PtAg₃ intermetallic (#221) by derived from VASP (r²SCAN) and from the RPA on the volume (on r²SCAN's orbitals) -> RPA-induced shrinkage 1.4 %